Simulation summary

formula & symmetry & theory & ΔE$_f$ [eV/atom] \\
\hline
tetragonal Ni$_2$TlF$_6$ & P4$_2$/mnm & PBE+U & -2.17 \\